Simulation summary

| Compound | System | Method | Remark | In 1s binding energy shift in the initial-state approximation, relative to the In mean in the pristine film [eV] | ΔEB(In 1s, initial state) with respect to the same site in the defect-free cell [eV] |
|---|---|---|---|---|---|
| amorphous InGaZnO4 with a low mass density of 4.75 g cm⁻³ | In atom (bonded to 4 O; 3.43 Å from the defect) at interstitial H (charge -1; as H on metal; nearest metals Ga at 1.7 Å, Zn at 1.8 Å, Ga at 3.1 Å, In at 3.4 Å and In at 3.5 Å) | r2SCAN | not checked against measurements; a learned potential made the glass; usually not the lowest form at this charge; without the cell's charged background, about 0.2 eV higher per unit of positive charge; with the core hole its sign may differ | 0.06 | -0.30 |